crystal & symmetry & theory & result \\
\hline
Ta7Ir6 & R-3m & r2SCAN meta-GGA & electron occupation of the 5d subshell per tantalum atom 4.0; E$_F$-referenced center of mass of the occupied Ta 5d partial DOS -2.64 eV; electron occupation of the 5d subshell per iridium atom 7.8; E$_F$-referenced center of mass of the occupied Ir 5d partial DOS -3.76 eV \\
Nb4Ni5Sn5 & I-4 & r2SCAN meta-GGA & electron occupation of the 4d subshell per niobium atom 4.3; niobium 4d band centre (filled states only, valence band top at zero) -2.08 eV; electron occupation of the 3d subshell per nickel atom 8.8; nickel 3d band centre (filled states only, valence band top at zero) -2.19 eV; electron occupation of the 5s subshell per tin atom 1.4; tin 5s band centre (filled states only, valence band top at zero) -7.51 eV \\
TlFeOsO6 & P312 & r²SCAN+U & electron occupation of the 5d subshell per osmium atom 5.0; E$_F$-referenced center of mass of the occupied Os 5d partial DOS -5.38 eV; electron occupation of the 2p subshell per oxygen atom 4.9; E$_F$-referenced center of mass of the occupied O 2p partial DOS -4.04 eV \\
HfMnSe$_3$ & Ama2 & r²SCAN+rVV10 & electron occupation of the 3d subshell per manganese atom 5.3; manganese 3d band centre (filled states only, valence band top at zero) -2.95 eV; electron occupation of the 5d subshell per hafnium atom 2.7; electron occupation of the 4p subshell per selenium atom 4.7; selenium 4p band centre (filled states only, valence band top at zero) -2.93 eV \\
KPtSn3 & I4mm & r2SCAN meta-GGA & electron occupation of the 3p subshell per potassium atom 6.0; E$_F$-referenced center of mass of the occupied K 3p partial DOS -14.61 eV; electron occupation of the 5d subshell per platinum atom 9.1; E$_F$-referenced center of mass of the occupied Pt 5d partial DOS -3.36 eV; electron occupation of the 5s subshell per tin atom 1.6; E$_F$-referenced center of mass of the occupied Sn 5s partial DOS -7.03 eV \\
TiO(SO$_4$)·H$_2$O & P2$_1$2$_1$2$_1$ & r2SCAN meta-GGA & electron occupation of the 2p subshell per oxygen atom 4.9; oxygen 2p band centre (filled states only, valence band top at zero) -2.99 eV \\
Rb3AgBe2F8 & P-3m1 & r2SCAN meta-GGA & electron occupation of the 4p subshell per rubidium atom 5.9; rubidium 4p band centre (filled states only, valence band top at zero) -8.73 eV; electron occupation of the 4d subshell per silver atom 10; silver 4d band centre (filled states only, valence band top at zero) -0.62 eV; electron occupation of the 2p subshell per fluorine atom 5.7; fluorine 2p band centre (filled states only, valence band top at zero) -3.25 eV \\
Fe2(SeO3)3 & P63/m & r²SCAN+U & electron occupation of the 3d subshell per iron atom 5.6; iron 3d band centre (filled states only, valence band top at zero) -5.62 eV; electron occupation of the 4p subshell per selenium atom 2.1; selenium 4p band centre (filled states only, valence band top at zero) -4.75 eV; electron occupation of the 2p subshell per oxygen atom 5.0; oxygen 2p band centre (filled states only, valence band top at zero) -2.71 eV \\
C$_{26}$H$_{26}$N$_2$S$_4$ & P1 & r²SCAN+rVV10 & electron occupation of the 3p subshell per sulfur atom 3.8; sulfur 3p band centre (filled states only, valence band top at zero) -5.23 eV \\
La$_3$Ca$_3$Si$_4$ & Amm2 & r2SCAN meta-GGA & electron occupation of the 5d subshell per lanthanum atom 2.3; E$_F$-referenced center of mass of the occupied La 5d partial DOS -1.52 eV; electron occupation of the 4f subshell per lanthanum atom 0.1; E$_F$-referenced center of mass of the occupied La 4f partial DOS -1.08 eV; electron occupation of the 3p subshell per silicon atom 3.4; E$_F$-referenced center of mass of the occupied Si 3p partial DOS -1.79 eV \\
C$_{19}$H$_{14}$F$_3$N$_3$ & P$\bar{1}$ & r²SCAN+rVV10 & electron occupation of the 2p subshell per fluorine atom 5.1; fluorine 2p band centre (filled states only, valence band top at zero) -6.69 eV \\
Sn$_2$ZnAu$_6$ & Cmmm & r2SCAN meta-GGA & electron occupation of the 5p subshell per tin atom 2.7; E$_F$-referenced center of mass of the occupied Sn 5p partial DOS -3.86 eV \\
Zn$_3$Ca$_3$Te$_2$O$_{12}$ & Ia$\bar{3}$d & r2SCAN meta-GGA & electron occupation of the 2p subshell per oxygen atom 5.2; oxygen 2p band centre (filled states only, valence band top at zero) -2.18 eV \\
Ca2RhO3 & Immm & r2SCAN meta-GGA & electron occupation of the 4d subshell per rhodium atom 7.6; E$_F$-referenced center of mass of the occupied Rh 4d partial DOS -2.64 eV; electron occupation of the 2p subshell per oxygen atom 5.2; E$_F$-referenced center of mass of the occupied O 2p partial DOS -3.99 eV \\
Sn$_4$PdRhCa$_2$ & Amm2 & r2SCAN meta-GGA & electron occupation of the 4d subshell per rhodium atom 8.6; E$_F$-referenced center of mass of the occupied Rh 4d partial DOS -2.45 eV; electron occupation of the 4d subshell per palladium atom 9.4; E$_F$-referenced center of mass of the occupied Pd 4d partial DOS -3.63 eV; electron occupation of the 5s subshell per tin atom 1.5; E$_F$-referenced center of mass of the occupied Sn 5s partial DOS -7.58 eV \\
Sc4PtGa3 & Pmm2 & r2SCAN meta-GGA & electron occupation of the 3d subshell per scandium atom 1.8; E$_F$-referenced center of mass of the occupied Sc 3d partial DOS -1.79 eV; electron occupation of the 5d subshell per platinum atom 8.9; E$_F$-referenced center of mass of the occupied Pt 5d partial DOS -3.76 eV; electron occupation of the 4s subshell per gallium atom 1.2; E$_F$-referenced center of mass of the occupied Ga 4s partial DOS -6.56 eV \\
VMnMg$_2$N$_4$ & Pmn2$_1$ & r2SCAN meta-GGA & electron occupation of the 3d subshell per manganese atom 5.1; E$_F$-referenced center of mass of the occupied Mn 3d partial DOS -3.22 eV; electron occupation of the 3d subshell per vanadium atom 3.2; E$_F$-referenced center of mass of the occupied V 3d partial DOS -3.86 eV; electron occupation of the 2p subshell per nitrogen atom 4.5; E$_F$-referenced center of mass of the occupied N 2p partial DOS -3.56 eV \\
NH$_4$LiPO$_3$F & P2$_1$/c & r²SCAN+rVV10 & electron occupation of the 3p subshell per phosphorus atom 1.1; phosphorus 3p band centre (filled states only, valence band top at zero) -4.45 eV; electron occupation of the 2p subshell per oxygen atom 5.1; oxygen 2p band centre (filled states only, valence band top at zero) -2.06 eV; electron occupation of the 2p subshell per nitrogen atom 4.2; nitrogen 2p band centre (filled states only, valence band top at zero) -6.68 eV \\
SnCsPS$_4$ & Pnma & r²SCAN+rVV10 & electron occupation of the 5p subshell per cesium atom 6.0; cesium 5p band centre (filled states only, valence band top at zero) -7.99 eV; electron occupation of the 5s subshell per tin atom 1.9; tin 5s band centre (filled states only, valence band top at zero) -5.03 eV; electron occupation of the 5p subshell per tin atom 1.6; electron occupation of the 3p subshell per phosphorus atom 2.8 \\
Y$_6$C$_2$Te$_3$Se & C2/m & r2SCAN meta-GGA & electron occupation of the 4d subshell per yttrium atom 2.0; electron occupation of the 2p subshell per carbon atom 3.4; E$_F$-referenced center of mass of the occupied C 2p partial DOS -2.13 eV; electron occupation of the 5s subshell per tellurium atom 1.6; E$_F$-referenced center of mass of the occupied Te 5s partial DOS -12.02 eV; electron occupation of the 5p subshell per tellurium atom 4.6 \\
Gd3MgAlS7 & #173 & r2SCAN meta-GGA & electron occupation of the 5d subshell per gadolinium atom 1.7; electron occupation of the 4f subshell per gadolinium atom 7.1; gadolinium 4f band centre (filled states only, valence band top at zero) -4.44 eV; electron occupation of the 3p subshell per aluminum atom 1.6; electron occupation of the 3p subshell per sulfur atom 4.8; sulfur 3p band centre (filled states only, valence band top at zero) -2.04 eV \\
ThSnI6 & P-31c & r²SCAN+rVV10 & electron occupation of the 5p subshell per iodine atom 5.2; iodine 5p band centre (filled states only, valence band top at zero) -1.99 eV \\
Ga$_2$PdLa$_5$ & Pbam & r2SCAN meta-GGA & electron occupation of the 4s subshell per gallium atom 1.2; E$_F$-referenced center of mass of the occupied Ga 4s partial DOS -5.65 eV; electron occupation of the 4p subshell per gallium atom 2.2; E$_F$-referenced center of mass of the occupied Ga 4p partial DOS -1.06 eV \\
Sn$_5$La$_2$Ca & Cmcm & r2SCAN meta-GGA & electron occupation of the 5p subshell per tin atom 2.7; E$_F$-referenced center of mass of the occupied Sn 5p partial DOS -2.70 eV \\
AlAu$_3$La & P6$_3$/mmc & r2SCAN meta-GGA & electron occupation of the 5d subshell per lanthanum atom 2.1; E$_F$-referenced center of mass of the occupied La 5d partial DOS -3.03 eV; electron occupation of the 4f subshell per lanthanum atom 0.2; E$_F$-referenced center of mass of the occupied La 4f partial DOS -2.73 eV; electron occupation of the 5d subshell per gold atom 9.6; E$_F$-referenced center of mass of the occupied Au 5d partial DOS -5.06 eV \\
ScYLa$_2$O & P4/mmm & r²SCAN+rVV10 & electron occupation of the 5d subshell per lanthanum atom 2.4; E$_F$-referenced center of mass of the occupied La 5d partial DOS -1.07 eV; electron occupation of the 4f subshell per lanthanum atom 0.1; E$_F$-referenced center of mass of the occupied La 4f partial DOS -1.42 eV; electron occupation of the 4d subshell per yttrium atom 1.8; E$_F$-referenced center of mass of the occupied Y 4d partial DOS -1.54 eV \\
Pu$_2$PaCs$_3$Se$_6$ & C2/m & r²SCAN+rVV10 & electron occupation of the 5p subshell per cesium atom 6.0; E$_F$-referenced center of mass of the occupied Cs 5p partial DOS -10.31 eV; electron occupation of the 6d subshell per protactinium atom 2.4; electron occupation of the 5f subshell per protactinium atom 1.8; E$_F$-referenced center of mass of the occupied Pa 5f partial DOS -1.39 eV; electron occupation of the 6d subshell per plutonium atom 1.8 \\
PaTlTeO$_6$ & P$\bar{3}$1c & r2SCAN meta-GGA & electron occupation of the 2p subshell per oxygen atom 4.8; oxygen 2p band centre (filled states only, valence band top at zero) -2.54 eV \\
C$_4$H$_{12}$CaO$_{10}$ & P$\bar{1}$ & r²SCAN+rVV10 & electron occupation of the 1s subshell per hydrogen atom 0.4; hydrogen 1s band centre (filled states only, valence band top at zero) -6.53 eV; electron occupation of the 2p subshell per carbon atom 2.2; carbon 2p band centre (filled states only, valence band top at zero) -5.67 eV; electron occupation of the 2p subshell per oxygen atom 4.9; oxygen 2p band centre (filled states only, valence band top at zero) -3.52 eV \\
YBi2O4Cl & P4/mmm & r2SCAN meta-GGA & electron occupation of the 4d subshell per yttrium atom 1.1; yttrium 4d band centre (filled states only, valence band top at zero) -2.85 eV; electron occupation of the 6s subshell per bismuth atom 1.7; bismuth 6s band centre (filled states only, valence band top at zero) -8.15 eV; electron occupation of the 6p subshell per bismuth atom 1.4; bismuth 6p band centre (filled states only, valence band top at zero) -3.37 eV \\
V$_{16}$CrO$_{41}$ & Pmm2 & r²SCAN+U+rVV10 & electron occupation of the 3d subshell per chromium atom 3.9; chromium 3d band centre (filled states only, valence band top at zero) -5.02 eV; electron occupation of the 3d subshell per vanadium atom 2.9; vanadium 3d band centre (filled states only, valence band top at zero) -5.00 eV; electron occupation of the 2p subshell per oxygen atom 4.7; oxygen 2p band centre (filled states only, valence band top at zero) -4.33 eV \\
Cu$_2$LaP$_2$ & P$\bar{3}$m1 & r2SCAN meta-GGA & electron occupation of the 5d subshell per lanthanum atom 2.2; electron occupation of the 4f subshell per lanthanum atom 0.2; E$_F$-referenced center of mass of the occupied La 4f partial DOS -1.66 eV; electron occupation of the 3d subshell per copper atom 9.7; E$_F$-referenced center of mass of the occupied Cu 3d partial DOS -2.98 eV; electron occupation of the 3p subshell per phosphorus atom 4.0 \\